First-principles data

CoIrSi2 (#31) / DFT (PBEsol) / mean nearest-neighbour (NN) distance of cobalt for a coordination number of 6 2.378 Å